First-principles data

| Compound | Space group | Case | Theory | Remark | Result |
|---|---|---|---|---|---|
| CdSe | P63mc | Li on Cd's site, site 2b at 1/3 2/3 0.25, in the growth that favours it most | r²SCAN+rVV10 with HSE06 band edges | further charges may be stable | formation energy (EF = Eg/2) 0.39 eV |
| BaMgO₂ | Cmcm, No. 63 | interstitial O | r²SCAN with HSE06 band edges | further charges may be stable | unpaired-spin count for q = 0 0.00; unpaired-spin count for q = -1 1; unpaired-spin count for q = -2 0.00 |
| CdSnAsP | I212121 | Cd vacancy | DD-RSH-CAM | - | charge-state transition level (+1/0) referenced to the VBM 0.37 eV; charge-state transition level (+1/0) under the CBM 0.41 eV; charge-state transition level (0/-2) referenced to the VBM 0.43 eV; charge-state transition level (0/-2) under the CBM 0.35 eV |
| BaGe2 | Pnma | (100) surface, ending in Ba over Ge, from the bulk band edges | DFT (r2SCAN) | - | electron affinity 2.5 eV |
| 3R-La₂Ni₇ (011̄2) | - | La termination above 2 Ni | DFT (r2SCAN) | - | workfunction 2.9 eV |
| Ba₃In₂P₄ | C2/c, No. 15 | interstitial P | hybrid DFT (HSE06) | - | charge-state transition level (+1/0) referenced to the VBM 0.68 eV; charge-state transition level (+1/0) under the CBM 1.14 eV; charge-state transition level (0/-1) referenced to the VBM 0.69 eV; charge-state transition level (0/-1) under the CBM 1.13 eV |
| wurtzite GaN | - | complex formed by Mn on the Ga site and a Li interstitial defect | hybrid DFT (HSE06) | - | pair binding energy (isolated defects minus complex) for Mn_Ga⁺¹ + Liᵢ⁺¹ -> (Mn_Ga-Liᵢ)⁺² -0.26 eV; pair binding energy (isolated defects minus complex) for Mn_Ga⁰ + Liᵢ⁺¹ -> (Mn_Ga-Liᵢ)⁺¹ 0.14 eV; pair binding energy (isolated defects minus complex) for Mn_Ga⁻¹ + Liᵢ⁺¹ -> (Mn_Ga-Liᵢ)⁰ 0.64 eV |
| AgNi(SO₄)₂ (001) | P1̄, No. 2 | half a plane of Ag termination above O | DFT (r2SCAN) | - | sphere-integrated magnetic moment of the topmost silver atoms 0.23 Bohr magnetons; sphere-integrated magnetic moment of the topmost nickel atoms 1.72 Bohr magnetons |